trigonal Ti2SnO6 (P-31m, no. 162) by r²SCAN → shear modulus of elasticity 119 GPa, Young's modulus (Y) 303 GPa
orthorhombic Ti5Fe3(011) surface (Immm, no. 71) by r²SCAN → work function φ 4.00 eV